First-principles data

Formula & Space group & Case & Method & Remark & Result \\
\hline
polar Pca2₁ ZrO$_{2}$ with cation-site V and anion-site N fractions of 3.12% and 1.56% respectively & - & zero stress, single Zr$_{31}$VO$_{63}$N SQS, single domain, axis 1 ∥ long axis, axis 3 ∥ P (fluorite reference) & HSE & not checked against measurements & stiffness matrix element C44 86 GPa; stiffness matrix element C55 73 GPa; stiffness matrix element C66 114 GPa \\
non-crystalline In$_{2}$O$_{3}$ & - & reaction In-O + HCl → In-Cl + H-O of one molecule with one In-O bond, mean value for 2 representative bonds & r²SCAN on r²SCAN+rVV10 geometries & the same calculation in r2SCAN+rVV10 missed its lab check on reaction energies; a learned potential made the glass; the search is unsure in glasses with a metal; at some sites it includes a lasting rearrangement of the glass & reaction energy ΔE referenced to the isolated molecule and the bare glass, negative if favorable 1.53 eV \\
baddeleyite-type hafnia & - & ($\mathrm{Sn_{Hf}}$–$\mathrm{Si_{Hf}}$) defect complex, charge +1, spin 1/2, about C1 symmetry, nucleus: Hf with 7 O at 2.02 to 2.31 Å, 2.14 Å from the atom with the most spin & HSE & the isotropic part lacks core polarization & ¹⁷⁷Hf HFC principal value A$_{ii}$ (lowest in magnitude) -13.7 MHz; principal component of A(¹⁷⁷Hf) with the second-largest magnitude -13.9 MHz; largest-magnitude principal value of the ¹⁷⁷Hf hyperfine tensor -14.8 MHz \\
bare WC(0001), ending in W & - & ordered monolayer of the amine C18H39N (R-NH2 → RNH2*, R = octadecyl), 5.47 molecules per nm², 2 per cell & r²SCAN+rVV10 on rev-vdW-DF2 geometries & not checked against measurements & reaction energy per molecule relative to the uncoated surface and gas-phase molecules (negative = favorable) -2.53 eV; φ (uncoated substrate) 5.15 eV \\
clean (10$\bar{1}$0) surface of wurtzite ZnO & - & N atom (in C6H18N3Sn; bonded to 2 C and Sn, and to Zn of the surface; one of 2 alike) of the adsorbed product of the step Sn(NMe2)4 → Sn(NMe2)3* + NMe2*, adsorbed at a surface density of 0.75 × 10¹⁴ per cm² & r²SCAN ΔSCF on r²SCAN+rVV10 geometries & not checked against measurements; the product may have lower forms & N 1s BE shift vs. N bonded to 2 C and Sn in Sn(NMe2)4(g) 0.66 eV; initial-state contribution to the N 1s core-level shift relative to N bonded to 2 C and Sn in gas-phase Sn(NMe2)4 2.00 eV; final-state component of the N 1s XPS shift relative to N with 2 C and Sn neighbors in gaseous tetrakis(dimethylamido)tin -1.34 eV \\
a-SiBCN containing 8 at.% H (Si$_{28}$B$_{24}$N$_{54}$C$_{8}$H$_{10}$ cell) & - & reaction B-C + CH3OH → B-OCH3 + H-C of one molecule with one B-C bond, at one 1.42 Å bond picked for a low product, with the attacked B bonded to 1 N and 1 C, and the leaving C to 1 B and 2 Si at angles of 117° and 125° to the bond & PBE0-D3(BJ) on r²SCAN+rVV10 geometries & the glass is a bond-switching model; this glass's gap and easiest reactions may be those of defects; the molecule splits at another bond first; the attacked bond doesn't fully break & theoretical supercell band gap at Γ in the product state 3.91 eV \\
phosphorus-doped 2H-MoS$_{2}$ (P63/mmc) at a doping level of 5.8×10²⁰ atoms/cm³ (1.56% S-site substitution) & - & layered bulk, neutral dopants in a periodic supercell, undoped r2SCAN+rVV10 lattice parameters, without SOC & LAK on r²SCAN+rVV10 geometries & not checked against measurements & theoretical band gap E$_{g}$ of the undoped host 1.080 eV \\
a (110) superlattice of perovskite SrTiO3 and SrHfO3 & - & 2 and 2 cation planes in turn, stress-free, space group Pc, pseudocubic axes a ≤ b & GGA-PBEsol & not checked against measurements; the cell is polar, so this may be a frozen ferroelectric's response; omits the quantum motion that keeps real SrTiO3 non-polar & ionic polarization P$_{ion}$ (nominal charges) 12.5 μC/cm2 \\
bare ZrN(100) following hydrogen adsorption, 28.6 × 10¹⁴ cm⁻² H added & - & removal of one surface atom as NH3(g), 0.84 nm² slab cell & RPBE//r²SCAN+rVV10 & not checked against measurements; a rebuilt layer, which a real surface needn't reach; an upper bound & energy cost of removal at the easiest site found, with any ligands abstracted from the surface 1.24 eV \\
HfZrO4 & Pc & F on O's site, on the O site with 1 Hf + 2 Zr neighbours at a mean 2.11 Å, net spin 1 μB at charge 0 and 0 μB at charge -1 & r²SCAN & one charge would lose its carrier to a band & configuration coordinate displacement ΔQ for the 0/-1 transition 4.61 amu^½ Å; largest shift in atomic position between the relaxed 0 and -1 charge states 0.51 Å \\
hydroxylated (001) face of anatase-phase TiO$_{2}$ bearing 4.7 terminal OH groups per square nanometer & - & O atom (in HO2; bonded to H and O, and to Ti of the surface; donating an H bond to O) of the adsorbed product of the step OH* + H2O2 → OOH* + H2O, adsorbed at a surface density of 0.78 × 10¹⁴ per cm² & r²SCAN+rVV10 & the real surface's full reconstruction is left out; the product may have lower forms & d(O–H) 1.01 Å; bond distance R(O–O) 1.45 Å; bond length between adsorbate O and surface Ti 2.08 Å; r(H···O) as hydrogen-bond donor 1.65 Å; vertical distance above the highest heavy atom of the adsorbate-free surface 0.4 Å \\
bare Ru(0001) surface & - & band of the symmetric Ru-F stretch of F bonded to three Ru (2 modes per cell) at the reacting site before the step WF4* → WF3* + F* (earlier: WF6 dissociates at its bond to F, then the fragment gives F to the face), 1.0 nm² per periodic cell & GGA-PBEsol & not checked against measurements & IR band intensity per simulation cell (electric field along the surface normal) 8.2 km/mol \\
cubic BAs & F-43m & Ce on B's site & DD-RSH-CAM & - & r$_{min}$(Ce–As), charge state q = 0 2.63 Å; cerium displacement from the lattice site in the 0 charge state 0.94 Å \\
the reaction CHC(C)N* → CHCC* + N* on Co/Si-terminated CoSi2(110) & - & - & RPBE//rev-vdW-DF2 & not checked against measurements & energy change of the surface reaction, each species adsorbed on its own 0.81 eV \\
pristine Cu(100) & - & surface Cu atom (bonded to 8 Cu, and to Si of the adsorbate; level with the adsorbate-free surface's top heavy atom) beside reacted SiHCl3 (split into Cl2HSi (on Cu) and Cl (on Cu)), adsorbed at a surface density of 0.99 × 10¹⁴ per cm² & RPBE ΔSCF on r²SCAN+rVV10 geometries & its lab check passed, but had no case like this; other products may be lower & Cu 2p3/2 core-level binding energy (CLBE, Fermi-level reference, aligned to one measured peak) 932.89 eV; XPS chemical shift of Cu 2p3/2 from the substrate component 0.08 eV \\
beta-silicon nitride & - & $\mathrm{Ir_{Si}}$, 1×10²⁰ cm⁻³ of defects in the +1 charge state, neglecting phonon-carrier scattering & r²SCAN + T-matrix and Boltzmann transport & this method missed its lab check on dopants that give free carriers; the defect's scattering is probably a little low; this method makes the pure crystal's conductivity far too high & in-plane (⊥ c) lattice thermal conductivity at 300 K 40.1 W/(m K); lattice contribution to the thermal conductivity in the c direction at 300 K 76.4 W/(m K) \\
amorphous In-Ga-Zn oxide (In:Ga:Zn = 1:4:1) & - & Ga atom (bonded to 4 O; 2.87 Å from the defect) at interstitial H (charge -1; as H on metal; nearest metals Ga at 1.6 Å, Zn at 1.8 Å, Ga at 2.8 Å, Ga at 2.9 Å and Ga at 3.0 Å) & HSE06 on r²SCAN geometries & such values missed their lab check; a learned potential made the glass; usually not the lowest form at this charge & ⁷¹Ga QCC (C_Q) 12.5 MHz \\
iridium & Fm$\bar{3}$m & [001]-oriented step edge on the (110) face, vicinal (430), 9.5 Å terraces, step height 1 ML, no reconstruction, avg. over Ir sites with CN = 7 for r$_{cut}$ = 3.25 Å & GGA-PBEsol & - & displacement u$_{⊥}$ from the bulk lattice site (normal to the vicinal plane, positive outwards) -0.14 Å; average change from bulk in the lengths of bonds to neighboring atoms -2.6 %; centroid of the occupied d-projected DOS with respect to E$_{F}$ -3.00 eV \\
θ-aluminum oxide & C2/m & ($\mathrm{H_{i}}$–$\mathrm{F_{O}}$) defect complex, charge +1, spin 1/2, on the O site with 3 Al at a mean 1.83 Å, about C1 symmetry, nucleus: O with 3 Al at 1.73 to 1.84 Å, 2.51 Å from the atom with the most spin & PBEsol on HSE06 geometries & this charge is never the stable one & a$_{iso}$(¹⁷O) -38.0 MHz; ¹⁷O anisotropic HFCC A$_{aniso}$ (A∥ = A$_{iso}$ + 2A_aniso) -7.97 MHz; eQV_zz/h at the ¹⁷O nucleus 3.31 MHz; Voronoi spin population of the atom 0.050 electrons \\
ferroelectric Pca2_1 ZrO$_{2}$(001) film sandwiched between Ti-terminated TiN(111) electrodes under short-circuit conditions & - & 8 cation planes thick, rock-salt TiN strained to fit the film, abrupt single-domain model, polarization counted from cubic fluorite, polarized from bottom to top, with one O moved from the film's outermost layer into the electrode at the bottom interface, one per 80 Å², neutral cell, planes counted from the interface that the polarization points away from & r²SCAN+rVV10 & not checked against measurements; an electrode reconstructed; the defect may be spread over several sites & average cation Bader charge in cation layer 7 2.64 e; average cation Bader charge in cation layer 8 1.90 e \\
an intermediate of the gas-phase ligand exchange NbI5 + TiCl4 → NbClI4 + TiCl3I & - & singlet, with both the old and the new bonds & ωB97X-D3(BJ) & - & interatomic distance R(Nb-I) for the bond cleaved during the reaction 2.80 Å; Nb–I Mayer BO (bond cleaved in the reaction) 0.82; interatomic distance R(Ti-Cl) for the bond cleaved during the reaction 2.54 Å; Ti–Cl Mayer BO (bond cleaved in the reaction) 0.48; Nb–Cl separation for the bond created by the reaction 2.47 Å; Nb–Cl Mayer BO (bond made in the reaction) 0.75 \\
ordered In$_{0.25}$Al$_{0.75}$P & P$\bar{4}$3m & $\mathrm{Cu_{Al}}$, ordered alloy & r²SCAN with HSE06 band edges & a charge may not be stable; this method missed its lab check & highest stable charge state 1 e \\
AlN(0001), with three F for every four top Al atoms & - & recoil ejection of F from the surface, kick along the outward normal to the F atom, which has 1 F-Al bond to the surface and is outermost, 1.00 nm² cell at 0 K & r²SCAN & - & F–Al bond length to the surface before the recoil 1.68 Å; Bader partial charge on the recoil fluorine atom before it is kicked -0.87 e; mean partial charge from Bader analysis on the aluminum attached to it before momentum transfer 2.42 e \\
interstitial C near the interface of nitrided SiO2 on the polar faces of 4H-SiC & - & 0.6 Å into the amorphous SiO2 from interface 2, the C face, (000-1), of 4H-SiC against nitrided SiO2, bonded to 1 N + 1 O + 1 Si at charge +2, bonded to 1 N + 1 O + 2 Si at charge -2 & r²SCAN & one site in one model; includes a wider rearrangement of the stack; the same calculation in HSE06 missed its lab check & ε(0/-1) − E$_{VBM}$, 4H-SiC 2.48 eV \\